CuCr₂Se₂O₁₀ (C2/m) by r²SCAN → total magnetic moment per atom 0.33 Bohr magnetons per atom
SrCaZr₂O₆ (P4/mmm) by DFT-LDA → volume per atom 13.7 Å³ per atom
Cs2CdSe2O6 (R-3m), +1.5% biaxial strain in the (10-10) plane by DFT-LDA → ε_zz (z normal to the (101̄0) plane) -1.144 %
AgBiSeTe (R3m), -1.2% biaxial strain in the (11-20) plane by HSE06@PBE → calculated direct band gap 1.483 eV